Calculations on Y5N in R-3m (-2.25% uniaxial strain along [1-100]) with LDA yield a computed bandgap of 0.00 eV.
With HISS, we obtain for V3MoC4 in P4/mmm a computed bandgap of 0.00 eV.
Calculations on Li2CdSiS2Se2 in Cc (+1.5% biaxial strain in the (001) plane, other dimensions held) with PBEsol yield a computed bandgap of 1.81 eV.
With r2SCAN, we obtain for B2 HfRu a computed bandgap of 0.00 eV.
With revTPSS, we obtain for Sn2Ge3Te5 in Immm (remark: doubtful: the gap is so narrow that the bands may be crossed or inverted) a computed bandgap of 0.13 eV.
With HSE06, we obtain for BiSO in I4/mmm a computed bandgap of 1.12 eV.
With DD-RSH-CAM, we obtain for Ruddlesden-Popper Ba2ZrO4 (+3% shear strain between [001] and [100]) a computed bandgap of 5.84 eV.
With GLLB-SC, we obtain for NaTaI6 in C2/m (+2% biaxial strain in the (010) plane, other dimensions held) a computed bandgap of 1.93 eV.
With BLYP, we obtain for Ag9Al5In in R3 a computed bandgap of 0.00 eV.
Calculations on TaMo2S2Se4 in P3m1 with r2SCAN-L yield a computed bandgap of 0.00 eV.
Calculations on Ga2Se2Te in R3m with PBEsol yield a computed bandgap of 0.00 eV.
As measured, Cd0.75Hg0.25Te (alloy, F-43m) has an optical gap of 1.03 eV (film, electrodeposited, annealed at 300 C, optical absorption). With HSE06, we obtain for Cd3HgTe4 in Amm2 a computed bandgap of 0.98 eV.
With DD-RSH-CAM, we obtain for C5H10F6N2O4Se2 in P21/c a computed bandgap of 8.58 eV.
Calculations on Ba2AlGaSn2H2 in P3m1 (+2.25% uniaxial strain along [0001]) with PBE0 yield a computed bandgap of 1.61 eV.
With HSE06, we obtain for Li2RhGa in F-43m (-2.4% biaxial strain in the (001) plane) a computed bandgap of 0.00 eV.
Calculations on GaAl3P2As2 in C2 with DD-RSH-CAM yield a computed bandgap of 1.95 eV.